DFT results

ordered AlP0.25As0.25Sb0.5 (R3m, rhombohedral) by PET-MAD-S 1.6 (machine-learned potential) -> K_0 61 GPa
SrAgIn (Imm2, orthorhombic) by PET-OMAD-S (machine-learned potential) -> K_0 42 GPa
Cu2HgGeTe2SSe (Cm, monoclinic) by PET-MAD-S 1.6 (machine-learned potential) -> K_0 55 GPa
MoMn4 (I4/m, tetragonal) by MACE-MPA-0 (machine-learned potential) -> K_0 113 GPa
HfSi6C2Ge5 (R3m, rhombohedral) by MACE-MPA-0 (machine-learned potential) -> K_0 85 GPa
BaAgSn (P4/nmm, tetragonal) by PET-OMat-S (machine-learned potential) -> K_0 31 GPa
HgIn4As4Se (R3m, rhombohedral) by SevenNet-l3i5+D3(BJ) (machine-learned potential) -> K_0 52 GPa
Ag4InBi3Sb4 (Pm, monoclinic) by GGA-PBEsol -> K_0 74 GPa
HfTiNiW3 (R3m, rhombohedral) by GGA-PBEsol -> K_0 219 GPa
Ba3Sr3P3I2Cl (Cm, monoclinic) by GGA-PBEsol -> K_0 30 GPa
BeZnSi2P4 (I-4, tetragonal) by PET-OMat-S (machine-learned potential) -> K_0 87 GPa
ordered Ta0.25Nb0.75Mo (Pmmm, orthorhombic) by GGA-PBEsol -> K_0 237 GPa
YRu2GeSi (I4mm, tetragonal) by PET-OMat-S (machine-learned potential) -> K_0 143 GPa
MgCaGe2P4 (I-4, tetragonal) by PET-OMat-S (machine-learned potential) (remark: doubtful: the cell is unstable against strain in DFT) -> K_0 47 GPa
ordered InSb0.5P0.5 (P-4m2, tetragonal) by GGA-PBEsol -> K_0 52 GPa
ZnAsP (I212121, orthorhombic) by MACE-MPA-0 (machine-learned potential) -> K_0 44 GPa
Mg2PbSnS4 (P2/m, monoclinic) by PET-MAD-S 1.6 (machine-learned potential) -> K_0 63 GPa
ZrTiAu (I4mm) by PET-OMat-S (machine-learned potential) -> K_0 122 GPa
VMo4 (R-3m) by GGA-PBEsol -> K_0 266 GPa
ZnAgVO4 (I-4) by PET-OMat-S (machine-learned potential) -> K_0 46 GPa
CsNaLi2Sn2S4 (Cm) by GGA-PBEsol -> K_0 11 GPa
Mo3SSe4Te (Cm, monoclinic) by GFN1-xTB (tight binding) (remark: doubtful: it relaxed to a cell whose proportions differ from the given one's by over 8%) -> K_0 56 GPa
FePtSi2 (P4/mmm, tetragonal) by HSE -> K_0 179 GPa
Zn2Cd2OTe3 (C2) by MACE-MPA-0 (machine-learned potential) -> K_0 49 GPa